crystal	space group	functional	remark	Debye temperature from elastic constants [K]	experimental value
Al3BSb2As2	Pmm2	PBE+D3	doubtful	348.8	-
CoAl₂	#65	GGA-PBE	-	515.5	-
fcc Co	-	GGA-PBE	-	512.9	Debye temperature 410 K (cubic)
AlB2-type NbB2	P6/mmm	r2SCAN+rVV10	-	857.3	Debye temperature 720 K (300 K)